hexagonal C2 Si1 Ti1 (P63mc, #186), -3% equibiaxial strain in (0001), other strain components zero by DFT (r2SCAN) => CBM effective mass 0.34 m_e
cubic LaAlO3 (Pm-3m, #221), under biaxial strain of -0.8% in the (001) plane by DFT (PBEsol) => CBM effective mass 0.51 m_e
cubic perovskite YAlO3 (Pm-3m) by DFT (r2SCAN) => CBM effective mass 0.47 m_e
PbCl2, sheet, on the lattice of PbBr2 by DFT (LDA) => CBM effective mass 0.40 m_e
monoclinic Cd1 O6 P2 (C2/m, #12) by DFT (PBEsol) => CBM effective mass 0.36 m_e
monoclinic Ge5 Si11 (Pm, #6), under biaxial strain of +1% in the (001) plane by GFN1-xTB (tight binding) (remark: doubtful) => CBM effective mass 0.39 m_e
rhombohedral Ge2 Si3 (R3m, #160), under biaxial strain of +1% in the (0001) plane by DFT (LDA) (remark: doubtful) => CBM effective mass 0.29 m_e
NiBi2PbO6 (R3) by PBEsol+U => CBM effective mass 1.48 m_e
SnSiO4 (P21/c), +2.4% biaxial strain in the (001) plane by revPBE => CBM effective mass 0.29 m_e
S1 Se1 Zr1, two-dimensional crystal by optB88-vdW => CBM effective mass 0.43 m_e
Pd3Nb2Se8 (Pbam), +2% biaxial strain in the (001) plane by DFT (PBEsol) => CBM effective mass 0.43 m_e
monoclinic Cs1 Lu1 O8 S2 (C2/m, #12) by PBE+D3 => CBM effective mass 0.56 m_e
monoclinic Cd1 Mg1 O8 W2 (P2, #3) by DFT (PBE) => CBM effective mass 2.41 m_e
Sr2HfPbO6 (Pmm2) by DFT (r2SCAN) => CBM effective mass 0.25 m_e
monoclinic Al1 Ga1 O3 (Cm, #8), -4.5% equibiaxial strain in (001), other strain components zero by DFT (PBEsol) => CBM effective mass 0.34 m_e
Ga2AlN3 (P3m1), +1% biaxial strain in the (11-20) plane by DFT (PBEsol) => CBM effective mass 0.21 m_e
S5 Se1 Sn2 Zr1, two-dimensional crystal by DFT (PBE) (remark: doubtful) => CBM effective mass 0.39 m_e
trigonal Al5 In1 Sb6 (P31m, #157), under biaxial strain of -1.2% in the (10-10) plane by GLLB-SC => CBM effective mass 0.16 m_e
TiO2-II (Pbcn) by DFT (PBEsol) (remark: doubtful) => CBM effective mass 1.95 m_e [experimental value: TiO2 (anatase, I41/amd): electron mass 1 m_e (approximate)]
TaNbS5 (Pmn21) by DFT (PBE) (remark: doubtful) => CBM effective mass 0.93 m_e
rhombohedral S8 Sn3 Zr1 (R-3m, #166), +1.6% [0001] uniaxial strain by WC => CBM effective mass 0.53 m_e
trigonal Cd3 S3 Se1 Zn1 (P3m1, #156) by DFT (PBEsol) => CBM effective mass 0.10 m_e
monoclinic Ge1 Li4 O6 Si1 (Cm, #8), -2.4% [001] uniaxial strain by GLLB-SC (remark: doubtful: the differences between the cells may be largely numerical noise or rounding) => CBM effective mass 0.65 m_e
tetragonal Li4 N2 Sr1 (I41/amd, #141) by PBEsol+D3(BJ) => CBM effective mass 0.26 m_e
monoclinic Hf1 O4 Zr1 (P21, #4) by DFT (PBE) => CBM effective mass 1.52 m_e
tetragonal Cl6 In1 Li1 Rb2 (P4/mmm, #123) by DFT (PBEsol) => CBM effective mass 0.60 m_e
trigonal B1 N2 Sc1 (P3m1, #156) by DFT (LDA) => CBM effective mass 0.99 m_e
monoclinic Cd1 O8 W2 Zn1 (P2, #3) by DFT (PBE) => CBM effective mass 1.64 m_e
BaCaF2Br2 (R3m) by PBE+D3 => CBM effective mass 0.51 m_e
orthorhombic Hf1 O8 Si1 Zr2 (C222, #21) by DFT (PBE) => CBM effective mass 0.87 m_e
6H-SiC, under biaxial strain of +2% in the (10-10) plane by GLLB-SC => CBM effective mass 0.50 m_e [experimental value: unstrained SiC (6H, P63mc): electron mass 0.61 m_e]
tetragonal Cd1 O2 Sn1 (P4mm, #99) by PBE+D3(BJ) => CBM effective mass 0.37 m_e